At the r²SCAN+rVV10 level, an O atom (bonded to Mo) of intact adsorbed MoOCl4 on hydroxylated (001) face of anatase-phase TiO2 bearing 4.7 terminal OH groups per square nanometer (0.78 nm⁻² coverage) (remark: the real surface's full reconstruction is left out) shows an internuclear distance of the oxygen-molybdenum bond of 1.65 Å and a vertical distance above the highest heavy atom of the adsorbate-free surface of 4.0 Å.
At the r²SCAN+rVV10 level, an O atom (in Cl2MoO2; bonded to Mo, and to Si of the surface) of reacted MoO2Cl2 (turned into BrCl2MoO2 (with Br from the slab, on Si)) on silicon (100) surface in the 2×1 reconstruction with one bromine atom bonded to each dimer atom (0.85 nm⁻² coverage) (remark: other products may be lower) shows an internuclear distance of the oxygen-molybdenum bond of 1.87 Å, an O–Si(surf) bond length of 1.65 Å and a vertical distance above the highest heavy atom of the adsorbate-free surface of -0.5 Å.
According to r²SCAN+rVV10, an O atom (bonded to Mo) of intact adsorbed MoOCl4 on monoclinic HfO2(-111) fluorinated to 18.3 F atoms/nm² (0.76 nm⁻² coverage) (remark: the surface is metastable, as it has a lower form) has an internuclear distance of the oxygen-molybdenum bond of 1.65 Å and a vertical distance above the highest heavy atom of the adsorbate-free surface of 4.0 Å.